First-principles data

The (103) surface of Ni3Pt4Al in I4/mmm was studied in DFT (r2SCAN), where its γ<sub>surf</sub> equals 2.14 J/m². Within DFT (r2SCAN), the (110) facet of LiTi<sub>2</sub>Ir<sub>3</sub> in P4/mmm is found to have a γ<sub>surf</sub> of 2.23 J/m².